Task: estimate the GGA-PBE result for Cd2 Mg1 O6 Zn3 in No. 6.
Answer: E_form -1.37 eV/atom

Q: What does PBE+D3(BJ) give for a (110)-cut slab of aluminium arsenide (~14 Å thick, outermost As replaced by P)?
A: The electron affinity (EA) is 4.50 eV.